Simulation summary

Within r2SCAN, ordered PbZr0.2Ti0.8O3 in No. 35 is found to have a ρ_calc of 7.73 g/cm³, a decomposition energy (negative if stable) of 10 meV per atom and an E_coh of 5.82 eV per atom.